First-principles data

[DFT-PBE] Ge2PBr, sheet: VBM depth below vacuum = 5.13 eV
[DFT-PBEsol] Zn3CdTe4 [P-43m]: alloy formation enthalpy from the F4̄3m parent compounds ZnTe and CdTe = 9.815 meV/atom